We ran DFT-r2SCAN on AuLiAs2I8 (P2) and found that its net spin moment is 0.0 Bohr magnetons per atom.
We ran DFT-r2SCAN on lead(II) sulfite (PbSO3) (R3m) and found that its net spin moment is 0.0 Bohr magnetons per atom.
We ran DFT-r2SCAN on CaMg4In5 intermetallic (P4/m) and found that its net spin moment is 0.0 Bohr magnetons per atom.
When NaCa2SbS4 (Fmm2) is calculated with DFT-r2SCAN, the net spin moment is 0.0 Bohr magnetons per atom.